First-principles data

Within DFT (r2SCAN), ZnAgAsO4 (I-4) is found to have an atomic volume of 15.2 Å^3/atom.